Crystal; Space group; Theory; Electron band mass [m0]
In4Se3S; P3m1; PBE+D3(BJ); 0.09